Calculated properties

gaseous PtMe2, name: dimethylplatinum; ωB97X-D3(BJ); zero-point energy EZP 1.969 eV
gaseous SiMeI⁺, doublet, cation of: iodo(methyl)silicon; ωB97X-D3(BJ); zero-point energy EZP 1.006 eV; harmonic wavenumber of the lowest-frequency vibration 65 cm^-1; harmonic wavenumber of the highest-frequency mode 3180 cm^-1
gaseous SnF(NH2)3⁻, doublet, anion of: triamidofluorotin; ωB97X-D3(BJ); zero-point energy EZP 2.079 eV
gaseous BCl3(PMe3), name: trichloro(trimethylphosphine)boron; ωB97X-D3(BJ); zero-point energy EZP 3.373 eV
gaseous MoCl(CO)3⁻, singlet, anion of: tricarbonylchloromolybdenum; ωB97X-D3(BJ); zero-point energy EZP 0.719 eV; harmonic wavenumber of the lowest-frequency vibration 66 cm^-1; harmonic wavenumber of the highest-frequency mode 2023 cm^-1
gaseous MnH, name: manganese monohydride; ωB97X-D3(BJ) (remark: a ground state's spin is unsure); zero-point energy EZP 0.095 eV; vibrational constant ωe 1532 cm^-1
gaseous PClBr2⁺, doublet, cation of: dibromochlorophosphine; ωB97X-D3(BJ); zero-point energy EZP 0.130 eV
gaseous SF4Cl, name: chlorotetrafluorosulfur; ωB97X-D3(BJ); zero-point energy EZP 0.374 eV; harmonic wavenumber of the lowest-frequency vibration 175 cm^-1; harmonic wavenumber of the highest-frequency mode 888 cm^-1
gaseous Sb(OH)⁻, doublet, anion of: hydroxoantimony; ωB97X-D3(BJ); zero-point energy EZP 0.328 eV
gaseous SeBr2⁺, doublet, cation of: selenium dibromide; ωB97X-D3(BJ); zero-point energy EZP 0.052 eV
gaseous SnCl3(NEt2)⁺, doublet, cation of: trichloro(diethylamido)tin; ωB97X-D3(BJ) (remark: the ion is at best metastable); zero-point energy EZP 3.887 eV
gaseous Se(NHMe)2⁺, doublet, cation of: bis(methylamido)selenium; ωB97X-D3(BJ); zero-point energy EZP 2.976 eV
gaseous MoF5(NHMe)⁺, doublet, cation of: pentafluoro(methylamido)molybdenum; ωB97X-D3(BJ) (remark: the ion is at best metastable); zero-point energy EZP 1.789 eV
gaseous Mo(OH)⁺, quintet, cation of: hydroxomolybdenum; ωB97X-D3(BJ); zero-point energy EZP 0.322 eV
gaseous Ir(acac)(CO)2⁺, doublet, cation of: (acetylacetonato)dicarbonyliridium; ωB97X-D3(BJ); zero-point energy EZP 3.584 eV
gaseous CdCl2⁺, doublet, cation of: cadmium dichloride; ωB97X-D3(BJ); zero-point energy EZP 0.047 eV